| crystal | space group | system | theory | remark | result |
|---|---|---|---|---|---|
| Si(100)-(2×1), with one F on each dimer atom | - | etch step F(g) → F (on the site's own Si), with the surface's Ge-Si (the named bond) parted (the first reaction of F• near the Si-Ge back bond of (*Ge)2(*SiF)SiF; Ge in place of two of the site's Si neighbours), 1.18 nm² cell | r2SCAN+rVV10 | the etchant has already bound at the start; the saddle may be that of another motion | ZPE correction to ETS (referenced to separated reactants) 0.02 eV |
| rutile tin dioxide | P4_2/mnm | Sb atom occupying a Sn lattice site adjacent to an Al atom occupying a Sn lattice site, charge-state-specific ground-state geometry | HSEsol | the supercell may bias an open shell's anisotropy; not checked against measurements | change in formation energy per unit tensile biaxial strain in the (001) plane for charge state +1 with the Fermi level at the valence band maximum 134 meV/%; lowest slope of formation energy vs. tensile strain among defect orientations, uniaxial stress along [100], charge +1, Fermi level at the valence band maximum 24 meV/%; strain coefficient of the formation energy (tension positive) for uniaxial loading along [100] with free lateral relaxation, most positive over orientations, charge +1, Fermi level at EV 29 meV/% |
| clean m-ZrO2(-111) | - | ligand transfer O* + COCl2 → O-COCl* + Cl*, which hands Cl to a top Zr atom (originally bonded to 6 O), lateral cell area of 1.33 nm² | r2SCAN+rVV10 | - | Bader charge on the reacting Zr atom in the transition state 2.66 e; Bader charge on the reacting O atom in the transition state -1.21 e; Bader charge on the reacting C atom in the transition state 1.41 e; Bader charge on the reacting Cl atom in the transition state -0.17 e |
| bare Pnma-NiSi(010) (shortest cell edge along b) | - | F atom (in F2S; bonded to S; F-S 1.62 Å) of reacted SF4 (split into F2S (on Ni) and 2 × F (on Si)), adsorbed at a surface density of 0.89 × 10¹⁴ per cm² | r2SCAN ΔSCF on r2SCAN+rVV10 geometries | not checked against measurements; the thin slab distorts; the surface is metastable, as it has a lower form; other products may be lower | ΔEB(F 1s) + Φ(adsorbate-free surface), relative to the average over 4 F bonded to S in gaseous SF4 -3.96 eV; initial-state part of the F 1s shift (relative to F bonded to S in gaseous SF4, a mean over 4 such atoms, after adding the adsorbate-free surface's work function) -0.51 eV; final-state (screening) part of the F 1s shift (relative to F bonded to S in gaseous SF4, a mean over 4 such atoms, after adding the adsorbate-free surface's work function) -3.45 eV |
| AbbA CbA-stacked HfSSe/GaSe heterobilayer with HfSSe on top (S-Hf-Se from the bottom) | - | stacking sequence read from the bottom up, capital letters denote anions, lattice-matched by strain | DFT-LDA | not checked against measurements | valence band edge referenced to the upper vacuum level -5.970 eV; conduction band minimum relative to the top vacuum level -5.332 eV |
| a CuInP2S6-type monolayer of CuSbP2S6 | - | relaxed from a polar start, dipole pointing up | DFT (PBEsol) | the same calculation in r2SCAN+rVV10 missed its lab check; another form is lower than the polar one | mobile cation height relative to the layer center, up positive 1.345 Å |
| reaction Si2H6* → 2 SiH3* on Si-terminated PtSi(011) (axes b < a < c) precovered with 5.1 F per nm² | - | simulation cell of 1.58 nm² in the surface plane | harmonic transition-state theory on r2SCAN+rVV10//rev-vdW-DF2 | the same calculation in rev-vdW-DF2 missed its lab check on clean surfaces' barriers; it may split as it lands; only an estimate, as no saddle converged | log10 of the rate constant of the forward reaction in s⁻¹ at 200 °C -9.1; log10 of the rate constant of the forward reaction in s⁻¹ at 300 °C -5.3; log10 of the rate constant of the forward reaction in s⁻¹ at 400 °C -2.6 |
| Be-doped Si3Ge (P-4m2, 2.08% of Si sites substituted, 7.5×10²⁰ cm⁻³) | - | chemically ordered alloy, neutral supercell dopants, site coordinated by 2 Si + 2 Ge, host r2SCAN lattice constants, mm2 site symmetry, SOC neglected | DFT (r2SCAN) | not checked against measurements; another form is close in energy, and other methods may prefer it | energy of the conduction valley at 0.33 along Γ→Z above the CBM, undoped host 0.189 eV; change on doping of the conduction-band valley energy at 0.33 from Γ to Z relative to EC 0.002 eV |
| bixbyite indium oxide | Ia-3 | Ru atom occupying an In lattice site, In site surrounded by 6 O atoms averaging 2.18 Å away, m_tot(q = +2) = 3 μB, m_tot(q = +1) = 2 μB | DFT (r2SCAN) | such barriers missed their lab check, and real ones can be far lower | Marcus barrier height for electron trapping at the defect with charge +2 0.00 eV |
| α-cristobalite SiO2(101) with 4.9 single silanols per nm² | - | band of the O-H stretch of weakly hydrogen-bonded OH bonded to Si (the higher in wavenumber of 2 such; 2 modes per cell) at the reacting site before the step Hf-O-H* + ZrCl4 → Hf-O-ZrCl3* + HCl (earlier: HfCl4 binds at O-H and loses Cl as HCl, then H2O replaces the grafted group's Cl with OH, releasing HCl (three times)), 1.6 nm² cell | r2SCAN+rVV10 | such values missed their lab check in r2SCAN+rVV10 | intensity-weighted harmonic frequency ΣI_iω_i/ΣI_i 3762 1/cm; harmonic wavenumber after deuteration (H → D) 2740 1/cm |
| the reaction Al(N(CH3)2)3* → Al(N(CH3)2)2* + N(CH3)2* on Al-terminated RuAl(100) precovered with 5.0 Cl per nm² | - | 1.61 nm² cell | RPBE//rev-vdW-DF2 | the layer rearranges into a higher form than its reference, and a lower one may exist; it binds differently on the clean surface | ETS(covered) − ETS(clean), both relative to the gas phase 1.20 eV |
| PdSi | Pnma | free-standing 1.12 nm thick (100) film, 16 atomic layers, both faces Si-terminated and cut 0.97 Å above the next Pd layer, 300 K, current along [010] | DFT (r2SCAN) | not checked against measurements | width-normalised ballistic conductance for a chemical potential shift of -0.2 eV 6.67 G₀/nm; width-normalised ballistic conductance for a chemical potential shift of -0.1 eV 6.47 G₀/nm; width-normalised ballistic conductance for a chemical potential shift of +0.1 eV 5.70 G₀/nm; width-normalised ballistic conductance for a chemical potential shift of +0.2 eV 5.27 G₀/nm |